Simulation summary

We ran rev-vdW-DF2 on the reaction Ru(CH3CH(CH2)CH3)Cl(CO)3* → Ru(CH3C(CH2)CH3)Cl(CO)3* + H* on Al/Ru-terminated RuAl(110) (remark: this method puts whole depositions too far uphill; a ligand is bound by another atom than usual) and found that its reaction energy (each species adsorbed separately) is -0.53 eV.

We ran r2SCAN with HSE06 band edges on a Re_Mg center in cubic MgZn3Se4 (space group P-43m, #215) (atomically ordered alloy) (remark: a charge may not be stable) and found that its highest stable charge is 3 e.

When gaseous Ga(NH2)(NHtBu)2 (name: amidobis(tert-butylamido)gallium) is calculated with ωB97M-V//ωB97X-D3(BJ), the vertical ionization energy is 8.08 eV.

We ran LAK on r2SCAN geometries on an O atom (neighbours Ga at 1.87 Å (which has 4 O), Ga at 1.89 Å (5 O), Ga at 2.07 Å (5 O); 4.46 Å from the defect) at an O vacancy holding one H (charge 0; as H on metal; the missing O was bonded to 3 Ga; nearest metals Ga at 1.5 Å, Ga at 2.9 Å, Ga at 3.1 Å, Ga at 3.2 Å and Ga at 3.3 Å) in amorphous Ga-Zn-O with Ga:Zn = 5:1 (remark: a learned potential made the glass; this form is never the stable one in HSE06) and found that its net s spin on the atom (in its PAW sphere) is 0.008 electrons and its net p spin on the atom (in its PAW sphere) is 0.068 electrons.

When the Si–Si cleavage step in silicon wet etching by aqueous OH⁻ with N(CH3)4⁺ (cluster model SiH(SiH3)(OH)-SiH3) (extra explicit H2O: 3, etchant: 1 mol/L, preassociated, mechanism: associative) is calculated with ωB97M-V/SMD//B3LYP-D4 (remark: this method missed its lab check), the electronic energy of the reactant complex relative to the separated reactants is -85.0 kJ/mol, the electronic energy of the first transition state relative to the separated reactants (Si-O forms and H transfer) is -24.9 kJ/mol, the electronic energy of the first intermediate relative to the separated reactants (adduct) is -60.6 kJ/mol, the electronic energy of the second transition state relative to the separated reactants (Si-Si breaks) is -67.3 kJ/mol, the electronic energy of the second intermediate relative to the separated reactants (with the bond broken and a new group on the center) is -75.9 kJ/mol and the electronic energy of the third transition state relative to the separated reactants (H transfer) is -63.1 kJ/mol.

When V_Ga-Se_As in zinc-blende GaAs (charge -1, spin 1/2, about Cs symmetry, nucleus: Ga with 4 As at 2.43 to 2.47 Å, 2.43 Å from the atom with the most spin, mean of 2 alike) is calculated with HSE06 hybrid DFT (remark: probably depends on the cell's size; the isotropic part lacks core polarization), the isotropic ⁶⁹Ga hyperfine coupling a is -35.2 MHz and the axial ⁶⁹Ga hyperfine coupling b (A∥ = a + 2b) is 1.94 MHz.

When the aqueous oxidation of the Si-Si bond of Si(NH2)3-SiH3 (a cluster model of silicon-rich nitride) by HO2⁻ (with 3 extra water molecules treated explicitly, 1 mol L⁻¹ etchant, oxidation via a multistep mechanism) is calculated with PBE0-D3(BJ)/SMD//B3LYP-D4 (remark: this method missed its lab check), the Gibbs energy of the reactant complex relative to the separated reactants (25 °C) is 12.3 kJ/mol, the Gibbs energy of the first transition state relative to the separated reactants (Si-O forms, 25 °C) is 41.3 kJ/mol, the Gibbs energy of the intermediate relative to the separated reactants (adduct, 25 °C) is 23.7 kJ/mol, the Gibbs energy of the second transition state relative to the separated reactants (Si-O forms, Si-Si breaks and O-O breaks, 25 °C) is 22.0 kJ/mol and the Gibbs energy of the product complex relative to the separated reactants (25 °C) is -523.8 kJ/mol.

When one N2 molecule in amorphous GeSe2 is calculated with r2SCAN+rVV10 (remark: not checked against measurements; a learned potential made the glass; in some cells the top is approximate, as no saddle converged), the barrier to permeation (highest point of the easiest path through the glass, relative to the free gas, median over 5 cells) is 0.63 eV and the barrier to permeation with zero-point energy (highest point of the easiest path through the glass, relative to the free gas, median over 5 cells) is 0.66 eV.

When Sn on Si's site next to Zr on Si's site in alpha-quartz SiO2 (space group P3221) (in its lowest form at each charge) is calculated with r2SCAN meta-GGA (remark: the pair may not be bound; one charge would lose its carrier to a band; not checked against measurements), the transition level above valence band (+1/0) is -0.20 eV, the pressure coefficient of the transition level's height above the valence band (+1/0) is 127 meV/GPa and the pressure coefficient of the transition level's depth below the conduction band (+1/0) is -33 meV/GPa.

We ran r2SCAN-D4/SMD//B3LYP-D4 on the aqueous cleavage of the Ge-Ge bond of GeH(GeH3)2-GeH3 (a cluster model of germanium) by HF with H3O⁺ (3 further explicit waters, etchant at 1 mol/L, its parts already together, an alternative to the lowest path found, direct path with no adduct) (remark: this method missed its lab check; a structure keeps a stray imaginary mode; ωB97M-V's barriers for Ge and SiGe are far above those from measured etch rates) and found that its Gibbs energy barrier at 25 °C (largest rise from the reactants or any minimum reached first) is 180.9 kJ/mol.

When F on O's site in hexagonal La2O3 (space group P-3m1) (on the O site with 6 La neighbours at a mean 2.73 Å, net spin 0 μB at charge +1 and 1 μB at charge 0) is calculated with HSE06 hybrid DFT (remark: the host itself traps this carrier about as well), the transition level above valence band (+1/0) is 5.00 eV and the transition level below conduction band (+1/0) is 0.24 eV.

When the band of the skeletal bend at N bonded to two C and two Ir (mixed with the rock of CH3 bonded to N; the highest in wavenumber of 3 such; one mode per cell) at the reacting site after the step Ti(NMe2)4 → Ti(NMe2)3* + NMe2* on Ir(111) with no preadsorbed species (1.0 nm² supercell) is calculated with r2SCAN+rVV10 (remark: such values missed their lab check in r2SCAN+rVV10; the product may have lower forms), the harmonic wavenumber is 539 cm-1 and the harmonic wavenumber with D in place of H is 461 cm-1.

We ran r2SCAN meta-GGA on a Zn atom (bonded to 4 O; 3.37 Å from the defect) at an O vacancy holding one H (charge -1; as H on metal; the missing O was bonded to 2 In and 2 Zn; nearest metals Zn at 1.9 Å, In at 2.1 Å, In at 2.3 Å, Zn at 2.7 Å and Zn at 3.2 Å) in amorphous In-Zn-O with In:Zn = 1:2 (remark: not checked against measurements; a learned potential made the glass; it may ionize in a larger cell; metals trap two of the electrons, and in HSE06 such forms are almost never as stable as charge +1; without the cell's charged background, about 0.2 eV higher per unit of positive charge; with the core hole its sign may differ) and found that its initial-state Zn 1s binding-energy shift (relative to its element's mean in the defect-free film) is -0.03 eV and its initial-state Zn 1s binding-energy shift (relative to the same atom without the defect) is 0.14 eV.

We ran r2SCAN meta-GGA on Ga-on-As substitution close to the Al2O3/In0.5Ga0.5As(001) interface, In0.5Ga0.5As cation-terminated (In0.5Ga0.5As side of interface 2 between the lower cation-terminated In0.5Ga0.5As(001) surface and Al2O3, depth 4.7 Å, site bonded to 2 Ga and 2 In) (remark: one site in one model; not converged with the cell's size; the same calculation in HSE06 missed its lab check) and found that its transition level above valence band of In0.5Ga0.5As (0/-1) is 0.15 eV.

We ran LAK on r2SCAN geometries on a Ga atom (bonded to 5 O; 3.86 Å from the defect) at an O vacancy with two H 2.2 and 4.7 Å away (charge +2; as one H on metal and a hydroxyl; the missing O was bonded to 2 In, 1 Ga and 1 Zn; the metals nearest to the vacant site are Zn at 2.0 Å, Ga at 2.1 Å, In at 2.5 Å, In at 2.9 Å and Ga at 3.2 Å) in amorphous In-Ga-Zn oxide (In:Ga:Zn = 1:2:1) (remark: such values missed their lab check; a learned potential made the glass) and found that its quadrupole coupling C_Q of ⁷¹Ga is -12.3 MHz.

When an O atom (bonded to 4 In; 2.96 Å from the defect) at interstitial H (charge +1; as a hydroxyl; nearest metals In at 2.5 Å, In at 2.6 Å, In at 2.6 Å, In at 2.7 Å and Ga at 2.8 Å) in a-InGaZnO (In:Ga:Zn = 4:1:1) is calculated with HSE06 on r2SCAN geometries (remark: such values missed their lab check; a learned potential made the glass; the sign means little, as η is near 1), the quadrupole coupling C_Q of ¹⁷O is 1.38 MHz.

We ran RPBE on r2SCAN+rVV10 geometries on a shorted capacitor of polar (Pca21) ZrO2 (111) between Ru(0001) electrodes (6 cation planes thick, hcp Ru strained to fit the film, abrupt single-domain model, polarization counted from cubic fluorite, with 1/2 F added for each outermost cation at its top interface, polarized away from the top interface) (remark: not checked against measurements; includes any change in the interface's reconstruction) and found that its energy change from the stoichiometric interface (relative to F2 at 0 K, uncorrected) is -3.00 eV per F added.

We ran r2SCAN-D4//ωB97X-D3(BJ) on the gas-phase dissociative ionization e⁻ + Si(OMe)3(dmae) → Si(OMe)3 + dmae⁺ (rearranged) + 2 e⁻ (dmae: 2-dimethylaminoethoxo) (remark: not checked against measurements) and found that its thermochemical threshold energy at 0 K is 9.85 eV.

We ran rev-vdW-DF2 on the band of the rock of NH2 bonded to Al (the lower in wavenumber of 2 such; 2 modes per cell) at the reacting site after the step N-H* + HfCl4 → N-HfCl3* + HCl on AlN(10-10), with one NH2 on each top Al and one H on each top N (0.9 nm² cell) (remark: not checked against measurements; the product may have lower forms; less sure, as it couples to atoms that were held) and found that its infrared intensity (per cell, field normal to the surface) is 0.5 km/mol.

When the gas-phase dissociation NbF5(PMe3)⁺ (in loosely held pieces) → NbF5⁺ + PMe3 is calculated with ωB97M-V//ωB97X-D3(BJ) (remark: not checked against measurements), the dissociation energy at 0 K is 5.74 eV.

We ran LAK on r2SCAN geometries on a Zn atom (bonded to 5 O; 3.80 Å from the defect) at interstitial H (charge -1; as H on metal; nearest metals Zn at 1.6 Å, Zn at 2.0 Å, Zn at 2.4 Å, Ga at 2.5 Å and Ga at 2.9 Å) in amorphous Ga-Zn-O with Ga:Zn = 1:2 (remark: such values missed their lab check; a learned potential made the glass; usually not the lowest form at this charge; includes a lasting rearrangement of the glass) and found that its quadrupole coupling C_Q of ⁶⁷Zn is -9.2 MHz.

We ran HSE06 ΔSCF on an O atom (bonded to 1 Zn at 1.97 Å and 2 Hf at 2.00 to 2.18 Å; 3.5 Å from the defect's centre; 1.2 Å into the amorphous HfO2 from the interface) at an O vacancy (charge 0; 2.0 Å into the amorphous InGaZn4O7 from the interface) in a stack of a-HfO2-coated a-InGaZn4O7 (remark: atoms' shifts narrowly missed their lab check; one small model of the interface; includes a wider rearrangement of the stack; atoms move off their sites) and found that its core-level O 1s binding-energy shift (relative to the same atom without the defect) is 0.81 eV.

We ran ωB97M-V//ωB97X-D3(BJ) on the gas-phase dissociation GaMe2(iPr-amd)⁻ → GaMe2 + iPr-amd⁻ (iPr-amd: N,N'-diisopropylacetamidinato) (remark: not checked against measurements; the ion is at best metastable; a dipole-bound anion wouldn't show in this basis) and found that its dissociation energy at 0 K is 1.52 eV.

When an O atom (bonded to 2 In and 1 Ga at 1.87 to 2.33 Å) in amorphous In-Ga-O with In:Ga = 3:1 (non-defective cell, melt-quench realization 7) is calculated with r2SCAN meta-GGA (remark: such values missed their lab check; a learned potential made the glass), the quadrupole coupling C_Q of ¹⁷O is -3.49 MHz and the field-gradient asymmetry η is 0.73.